DFT results

Crystal; Symmetry; System; Functional; Néel temperature in the mean-field approximation from a fit to the energies of magnetic configurations [K]; Weiss constant from a fit to ordered spin states [K]; Spin-wave bandwidth from exchange constants fitted to magnetic orderings [meV]; Magnon speed from a fit to the energies of magnetic configurations [km/s]; measured
LiFe(O2)2; P4_2/n; transition: Néel; r2SCAN+U fit to orders; 363; -378; 38; 16.1; -
Y8MnFe4Sc2GaO24; Cc; transition: Néel; r2SCAN fit to orders; 671; -712; 96; 22.1; -
monoclinic CrS; -; transition: Néel; r2SCAN fit to orders; 673; -411; 118; 31.0; Curie-Weiss temperature -695 K